TmAG (TmAG)
functional: DFT (r2SCAN)
D_calc: 6.58 g/cm^3
formation energy ΔEcp relative to the most competing phases: -21 meV atom⁻¹
measured: density = 6.476 g/cm³ (garnet)

Ca5Pb2O8 (Immm)
functional: hybrid DFT (HSE06)
calculated bandgap energy: 2.29 eV

Sr6Ni2AsCl5 (I4/mmm)
functional: r²SCAN+rVV10
total magnetic moment per atom: 0.00 μ_B/atom

BaZnSe₂ (Pnma)
functional: DFT (r2SCAN)
calculated bandgap energy: 1.94 eV

Be₂CO₄ (R-3)
functional: hybrid DFT (HSE06)
calculated bandgap energy: 9.32 eV

KNa3Ba4B24Se4 (C2)
functional: DFT (r2SCAN)
remark: with most of the surface rearranged
percentage of total facet area from the dominant form in the equilibrium morphology: 71 %

zinc blende ruthenium nitride, nonmagnetic calculation
functional: r²SCANh
E_f: 0.18 eV per atom

AlV3O6 (R-3), (0001) surface
functional: DFT (r2SCAN)
remark: may be polar
surface formation energy: 1.48 J/m2

Pt₇AuSb₁₆ (P-1)
functional: r²SCAN+rVV10
volume per atom: 22.9 Å³/atom

Ta2CoRu (Fm-3m)
functional: DFT (r2SCAN)
elastic shear modulus: 71 GPa
Young modulus: 193 GPa

4H-SiC (P63mc), neutral Si vacancy
functional: DFT (r2SCAN)
change in total supercell magnetisation on introducing a vacancy: 0.00 Bohr magnetons

ZFO (R-3)
functional: r²SCAN+U
largest atom-resolved magnetic moment: 3.73 Bohr magnetons
saturation magnetic polarisation Js: 0.00 T
FM stabilisation energy against the most favourable competing order: -265 meV per magnetic atom
measured: ZnFe2O4 (spinel, Fd-3m): ordered moment = 4 μB (for Fe, extrapolated to 0 K), saturation magnetisation = 0.088 T (film, nanostructure, sputtered, annealed 500 C in air, nanocrystalline, residual cation disorder, field in plane)

Ac₂MoO₆ (I4₁/acd)
functional: DFT (r2SCAN)
volume per atom: 16.4 Å³/atom

HfTeS (Pnma)
functional: DFT (r2SCAN)
total magnetic moment per atom: 0.00 μ_B/atom

Ru₂Ir₃B₃ (P6₃/mmc)
functional: DFT (r2SCAN)
remark: the magnetic order is undecided
total magnetic moment per atom: 0.00 μ_B/atom

TaNi₂Be (P6₃/mmc), (11-23) slab, nonmagnetic calculation
functional: DFT-PBEsol
surface formation energy: 2.90 J/m2